Calculated properties

| compound | system | functional | remark | result |
|---|---|---|---|---|
| amorphous SiO2 with 4.1×10¹⁴ OH/cm² | reaction OH* + AcOH → OAc* + H2O (AcOH = acetic acid), 10 Pa gas pressure, 1.45 nm² cell | transition-state theory on HSE06-D3(BJ)//r2SCAN+rVV10 | r2SCAN+rVV10 missed its lab check on sticking probabilities; one patch of a glass that a learned potential made; the slab has a lower form | Arrhenius activation energy of the reaction from the adsorbed state at 250 °C 1.07 eV; log10(k/s⁻¹) from the adsorbed state at 250 °C 1.9; log10 of the back-reaction rate constant in s⁻¹ at 250 °C 6.3; log10 of the reactive sticking probability at 250 °C -6.1 |
| Ba-substituted m-phase HfO2 (P21/c) with a Ba cation fraction of 3.12% and a compensating O-vacancy fraction of 1.56% | no applied stress, one SQS realization with cell contents Hf31BaO63 | HSE06 on r2SCAN+rVV10 geometries | not checked against measurements | energy relative to the polar o-phase (Pca2_1) -52.6 meV per formula unit |
| gaseous Y(vinyl)Cl2⁻ | doublet, anion of: dichloro(vinyl)yttrium | ωB97X-D3(BJ) | - | zero-point energy 1.138 eV; lowest harmonic vibrational wavenumber 50 1/cm; highest normal-mode frequency (harmonic) 3131 1/cm |
| amorphous InGaZnO4 (cooled at 3 K/ps) | O atom (of a hydroxyl; neighbours Zn at 2.01 Å (which has 4 O), Zn at 2.03 Å (4 O), In at 2.19 Å (6 O); H at 1.004 Å; 1.0 Å from the defect) at interstitial H (charge +1; as a hydroxyl; nearest metals Zn at 2.4 Å, Zn at 2.4 Å, In at 2.6 Å, Zn at 2.7 Å and In at 2.9 Å) | r²SCAN | not checked against measurements; a learned potential made the glass; without the cell's charged background, about 0.2 eV higher per unit of positive charge; with the core hole its sign may differ | initial-state contribution to the O 1s binding energy shift from the average over O atoms in the defect-free film 0.73 eV; initial-state ΔBE(O 1s) vs. the same atom without the defect 1.05 eV |
| clean tungsten (110) surface | tetrakis(dimethylamido)molybdenum adsorbed on a full inhibitor layer of acetylacetone (enol) (bound by Hacac → C5H7O2* + ½ H2; 2.7 per nm²), less one molecule per cell,, slab cell with a surface area of 1.48 nm² | optB88-vdW//r2SCAN+rVV10 | not checked against measurements; it binds more strongly between the inhibitors; its electronic state is in doubt | adsorption energy of the intact molecule, negative when bound -1.26 eV |
| amorphous indium zinc oxide with an atomic In:Zn ratio of 1:2 | Zn atom (neighbours O at 1.88, 1.92 and 1.92 Å; nearest metal Zn at 3.05 Å; 2.42 Å from the defect) at an O vacancy (charge +1; the missing O was bonded to 1 In and 3 Zn; nearest metals In at 2.2 Å, Zn at 2.4 Å, Zn at 2.5 Å, Zn at 2.6 Å and Zn at 3.3 Å) | HSE06 on r2SCAN geometries | a learned potential made the glass; the structure isn't a minimum in HSE06; it may ionize in a larger cell; this form is never the stable one in HSE06 | site-projected s spin magnetisation (PAW sphere) 0.004 electrons; p-orbital spin population in the atom's PAW sphere 0.009 electrons; local d spin magnetization in the PAW sphere 0.006 electrons |
| isolated neutral Mn–Zn diatomic system | minimum-energy electronic state among those found | scalar-relativistic r2SCAN | - | highest occupied molecular orbital energy at a separation of 2 Å -3.44 eV; highest occupied molecular orbital energy at a separation of 2.2 Å -3.16 eV; highest occupied molecular orbital energy at a separation of 2.4 Å -3.82 eV; highest occupied molecular orbital energy at a separation of 2.6 Å -3.96 eV; highest occupied molecular orbital energy at a separation of 2.8 Å -4.08 eV |
| Sb in place of one N atom in the top plane of the TiN(100) surface | Sb does not stay on-site when relaxed | rev-vdW-DF2 | this method missed its lab check on pure metals | substitution energy (Sb taken from gaseous SbH3 minus 3/2 H2, N returned to gaseous NH3 minus 3/2 H2) -0.68 eV |